Calculated properties

According to r²SCAN, the (101) surface of KRh2P2 [I4/mmm] (3.7 Å film) has a N(E) within ~0.2 eV of E_F of 0.878 states/eV per atom.

According to PET-OMAD-S (machine-learned potential), Y4RhAl intermetallic [F-43m] has a bulk modulus of 62 GPa.

According to HSE, neutral antisite Nb on the Pt sublattice in Nb4Pt intermetallic [Fmmm] (cell size N_atoms = 35) has a N(E) within ~0.4 eV of E_F of 0.822 states/eV per atom.

At the HSE03 level, the magnesium zinc selenide MgZn2Se3 [I-4m2] shows a computed E_g^dir of 2.500 eV and a hole effective mass (harmonic mean over directions) of 0.363 mₑ.

According to rVV10, Y2NiGe2 [C2/m] has a N(E) within ~0.4 eV of E_F of 0.656 states/eV per atom.

According to TM, a neutral vacancy on the Pt sublattice (next to 6 Cu and 6 Pt) in Pt3Cu2 intermetallic [P4/m] (in the platinum-rich limit, using a cell of 30 atoms) (remark: doubtful: it includes the strain energy of another functional's geometry) has an E_form of 1.83 eV.

According to HSE, a neutral vacancy on the Pt sublattice (next to 4 Pt and 8 V) in V3Pt4Ni intermetallic [Pmmm] (cell size N_atoms = 32) has a N(E) within ~0.4 eV of E_F of 0.673 states/eV per atom.

According to r²SCAN, the (101) surface plane of lanthanum nickel silicide LaNi4Si2 [I4/mcm] (10.3-Å-thick slab) has an average nearest-neighbor distance ⟨d_NN⟩ of 2.344 Å, a z_max − z_min of the slab's atomic positions of 9.617 Å and a minimum distance between any two atoms of 2.249 Å.

According to r2SCAN+SOC, the (100) surface plane of lanthanum ruthenium palladium silicide LaRuPdSi2 [I-4m2] (6.2-Å-thick slab) has a computed E_gap of 0.00 eV.

According to SevenNet-l3i5+D3(BJ) (machine-learned potential), a two-dimensional (2D) nanosheet of tetragonal antiperovskite Li2HOCl (3-layer) has a cleavage energy E_cl of 1.15 J m-2.

At the r²SCAN level, a substitutional Cl impurity at the I site (site 3 of 3) in Ba4PI5 [P-1] (substituted fraction x = 1/15) shows a substitutional energy of -0.98 eV.

According to HISS, the (110) surface of MgHfZrPd [P4mm] (11.5 Å film) has a WF of 3.94 eV.